With r2SCAN on r2SCAN+rVV10 geometries, we obtain for 2H-phase WS2 (P63/mmc) with 1.56% Cl-for-S substitution (dopant concentration 5.7×10²⁰ cm⁻³) (bulk vdW solid, neutral dopant array, undoped-host lattice parameters from r2SCAN+rVV10, site point group m, SOC off) (remark: not checked against measurements; another form is close in energy, and other methods may prefer it) a share of the conduction band edge on Cl of 1.5 % and a spin splitting of the conduction band edge (minority minus majority) of -0.013 eV.